crystal  symmetry  theory  theoretical band gap [eV]
HgPSe2S  P-1  HSE06  1.88
YAl₂AsSe₆  P1  DD-r2SCANH with spin-orbit coupling  2.41